DFT results

| crystal | space group | case | functional | remark | result | lab value |
|---|---|---|---|---|---|---|
| (100)-oriented AuZr8 surface | I4/mmm | 14.3-Å-thick slab | HISS | - | computed band gap 0.00 eV | - |
| K2O6RuSc | Fm-3m | La replacing Sc, 1 of 4 replaced | OFR2 | doubtful: it includes the strain energy of another functional's geometry | substitution energy 1.89 eV | - |
| RhTaZn2 | P4mm | neutral Zn-on-Rh antisite defect, 32-atom cell, μi = μi(pure element) | HSE | doubtful: it includes the strain energy of another functional's geometry | defect formation energy 2.08 eV | - |
| NbO4W | I4_1md | - | HISS | - | density of states within about 0.4 eV of the Fermi level 0.270 states/eV per atom | - |
| Hg2Zn2SeTe3 | P3m1 | (11-20) surface, 8.7 Å film | r²SCAN | - | electron affinity 4.09 eV | - |
| Ge6Hf2Ta | C222 | neutral Hf vacancy defect, 36-atom cell, μi = μi(pure element) | MACE-MPA-0 (machine-learned potential) | - | defect formation energy 2.78 eV | - |
| enargite-type Cu3S4Sb | - | Pb replacing Sb, 1 of 4 replaced | r2SCAN-L | - | density of states within about 0.4 eV of the Fermi level 0.359 states/eV per atom | - |
| MnTe | I-4m2 | - | r2SCAN+SOC | - | largest spin moment on one atom 4.262 μB; largest orbital moment on one atom, in size 0.023 μB | MnTe (NiAs type, P63/mmc): ordered moment = 5 μB (for Mn) |
| MgO4Se | Pnma | Br replacing O (site 3 of 3), 1 of 32 replaced | GGA-PBEsol | - | substitution energy 3.21 eV | - |
| HfTiS4 | C2/m | sheet, 3 layers | r2SCAN+D3(BJ) | - | electron affinity 5.76 eV | - |
| (110)-oriented Al4Pt2RhRu surface | P4mm | 4.3-Å-thick slab | r²SCAN | - | mean distance to the nearest neighbour 2.541 Å; distance between the film's outermost nuclei 2.211 Å; shortest distance between two atoms 2.499 Å | - |
| Au2MgSn | Fm-3m | - | r2SCAN+SOC | - | density of states within about 0.2 eV of the Fermi level 0.274 states/eV per atom; mean Fermi velocity 10.99 10⁵ m/s | - |
| AsCdSbSr2 | Cmc2_1 | Si replacing Sb, 1 of 6 replaced | r²SCAN | doubtful | substitution energy 2.22 eV | - |
| Cd3Mg2S4Se | Imm2 | - | HSE | - | lattice constant a 4.142 Å; lattice constant b 4.148 Å; lattice constant c 29.11 Å; density 3.938 g/cm³; mean distance to the nearest neighbour 2.508 Å; shortest distance between two atoms 2.462 Å | - |
| Ba2LaCu5S6 | C2/m | neutral Xe interstitial, 42-atom cell, from the pure elements | GGA-PBEsol | - | defect formation energy 4.86 eV | - |
| AsBrS | P2_1/m | 2D slab, 1-layer-thick film | HSE06+BSE | - | binding energy of the lowest direct exciton 0.796 eV; energy of the lowest bright exciton 1.834 eV | - |
| (11-20)-oriented BaIn2Ir surface | R3m | 9.3-Å-thick slab | r²SCAN | - | surface energy 0.75 J/m² | - |
| La2Pd3Zn6 | P31m | neutral native Zn interstitial, 33-atom cell, μi = μi(pure element) | r²SCAN | - | defect formation energy 0.74 eV | - |
| Pt2Se8SnTi | P3m1 | - | r²SCAN | - | density of states within about 0.4 eV of the Fermi level 0.192 states/eV per atom | - |
| VSe2H | - | neutral H vacancy in a sheet, 48-atom cell | HSE | - | computed widest gap near the Fermi level 1.485 eV; computed gap between filled and empty levels 1.485 eV; net spin moment of the cell 1 μB; largest spin moment on one atom 0.401 μB | - |
| Co4Mg3Si4 | I-43m | Zn replacing Mg, 1 of 12 replaced | MS-B86bl | - | density of states within about 0.4 eV of the Fermi level 0.414 states/eV per atom | - |
| SnTe4Y4 | C2/m | - | GGA-PBEsol | - | bulk modulus 39 GPa | - |
| marrite (AgAsPbS3) | - | (001) surface, 3.6-Å-thick slab | HSE12 | - | ionization potential 5.85 eV | - |
| Cr2Hf3Mn6Zr | R3m | - | SevenNet-0 (machine-learned potential) | - | highest zone-centre vibration of the computed cell 270.4 cm⁻¹; energy of mixing from Zr2CrMn3 and Hf2CrMn3 in the R-3m structure -0.477 meV/atom | - |
| Nb4O5 | P4_2/nmc | - | HSEsol | doubtful: a missing or small moment may come from starting with too little spin, or none | density of states within about 0.4 eV of the Fermi level 0.164 states/eV per atom | - |
| As2MnY6 | P-62m | - | PBEsol+DMFT | - | largest lasting moment of a d shell in the paramagnet 1.606 μB; largest instantaneous moment of a d shell 2.724 μB; mass enhancement of the quasiparticles 1.331 | - |
| GeSSb4Te6 | P-3m1 | Bi replacing Sb (next to 6 Te), 1 of 12 replaced | r2SCAN+rVV10 | - | lattice constant a 4.228 Å; lattice constant c 23.55 Å; mean distance from the doped site to its 6 nearest neighbours 3.133 Å; change in volume per atom 0.533 % | - |
| CrISe | P2_1/m | - | rVV10 | - | energy of formation -0.59 eV per atom | - |
| (100)-oriented Ge2PtZr2 surface | P4/mbm | 6.5-Å-thick slab | HISS | - | ionization potential 3.96 eV | - |
| ScAlO3 perovskite | Pnma | Ag substituting for Al, 1 in 8 | HSE | - | computed widest gap near the Fermi level 3.333 eV; computed gap between filled and empty levels 2.185 eV; net spin moment of the cell 2 μB; largest spin moment on one atom 0.883 μB | - |
| spinel GeCu2O4 | I41/amd | Ir substituting for Cu, 1 in 8 | r²SCAN | - | substitution energy 2.26 eV | - |
| Al4MnPt3Y2 | C222 | - | PBEsol+DMFT | - | largest lasting moment of a d shell in the paramagnet 3.246 μB; largest instantaneous moment of a d shell 3.452 μB | - |